First-principles data

| formula | symmetry | functional | formation energy [eV/atom] |
|---|---|---|---|
| rhombohedral AgCrSe2 (silver chromium diselenide) | R3m | r2SCAN | -0.6 |
| tetragonal ordered SrSe0.75S0.25 | P4/mmm | r²SCAN+rVV10 | -2.4 |
| orthorhombic MnMo3B3 | Cmcm | r2SCAN | -0.5 |
| monoclinic Sn3Pd4Sr4 | C2/c | r2SCAN | -0.8 |
| BaPt2As2 | C2/m | r2SCAN | -0.9 |
| tetragonal Ca2Sr2Sb2O | I4/mmm | r²SCAN+rVV10 | -1.9 |
| cubic GdAgCs2Cl6 | Fm-3m | r²SCAN+rVV10 | -2.2 |
| NbWB | Cmcm | r2SCAN | -0.6 |